Calculated properties

When MnB$_{4}$ (Pnnm, no. 58) is calculated with r2SCAN meta-GGA (remark: without LO-TO splitting), the highest zone-center phonon is 968 cm⁻¹.